First-principles data

Na2YLaO4 (P2/m) was studied in GGA-PBEsol, where its average La-site bond length (6 nearest neighbors) equals 2.397 Å. LaSc$_5$SiSe$_3$S$_2$ (Cm) was studied in r²SCAN, where its average La-site bond length (6 nearest neighbors) equals 2.903 Å. La$_6$AsP$_4$Bi (C2/m) was studied in r²SCAN, where its average La-site bond length (6 nearest neighbors) equals 3.096 Å. Within HSE06, La$_2$Sc$_3$GaN$_6$ (Pm) is found to have an average La-site bond length (6 nearest neighbors) of 2.515 Å. Y$_2$LaScS$_6$ (C2/m) was studied in GGA-PBEsol, where its average La-site bond length (6 nearest neighbors) equals 2.824 Å. Within r²SCAN, La6P2SbAs3 (Cm) is found to have an average La-site bond length (6 nearest neighbors) of 3.110 Å. Na2YLaTe4 (P2/m) was studied in GGA-PBEsol, where its average La-site bond length (6 nearest neighbors) equals 3.175 Å. La$_3$Sc$_3$P$_2$As$_3$Sb (Cm) was studied in GGA-PBEsol, where its average La-site bond length (6 nearest neighbors) equals 2.968 Å.